Calculated properties

clean copper (111) versus OH-terminated amorphous SiO₂ (4.1 OH/nm²), initial uptake of tris(dimethylamino)silane after the inhibitor (dimethylamino)trimethylsilane (100 Pa; a layer with a one-molecule gap in each cell wherever it stays), precursor at 10 Pa
functional: transition-state theory on r2SCAN+rVV10 (no better than guessing on published processes)
remark: this method missed its lab check on sticking probabilities; first steps on ideal surfaces, not a film's selectivity; one patch of a glass that a learned potential made; the slab has a lower form; this approach missed its lab check on selectivity; uptake on Cu(111) may be too high; uptake on SiO2 is rough
log10[uptake rate on Cu(111) / uptake rate on SiO₂] at 150 °C: 11.1
log10[uptake rate on Cu(111) / uptake rate on SiO₂] at 250 °C: 10.4